Computed values

Crystal; Symmetry; System; Theory; Remark; Surface formation energy [J m-2]
Co2Cu3; Immm, no. 71; (001) face, 12.2 Å film; DFT (PBEsol); -; 2.0
AuGa; Pnma, no. 62; (100) face, 15.5 Å film; DFT (r2SCAN); doubtful: it includes the strain energy of another functional's geometry; 1.0
OsRuAl4; C2/m; (100) surface, 4.2 Å film; MS2; doubtful: it includes the strain energy of another functional's geometry; 2.1
Ga2Al3As5; R3m, no. 160; (11-20) face, 8.1 Å film; DFT-LDA; doubtful: it includes the strain energy of another functional's geometry; 0.9
chalcopyrite CuGaSe2; I-42d; (110) surface, 7.9 Å film; WC; -; 0.5
CdGeN2; P3m1, no. 156; (11-20) face, 9.9 Å film; PET-OMAD-S (machine-learned potential); -; 0.6
Fe2ZrSi2; I4/mmm; (100) surface, 7.6 Å film; PET-OMat-S (machine-learned potential); -; 2.5
B1 SrTe; -; (001) face, 13.4 Å film; WC; doubtful: it includes the strain energy of another functional's geometry; 0.3
HfSiC2; P6_3mc, no. 186; (10-10) face, 8.8 Å film; PET-OMat-S+D3(BJ) (machine-learned potential); -; 1.8
marcasite-type OsSb2; -; (100) face, 11.9 Å film; SevenNet-0 (machine-learned potential); -; 1.6
TaSi2; I4/mmm, no. 139; (001) face, 12.2 Å film; DFT (PBE); doubtful: it includes the strain energy of another functional's geometry; 1.9
rutile GeO2; P4_2/mnm, no. 136; (100) face, 13.3 Å film; DFT (PBEsol); -; 1.1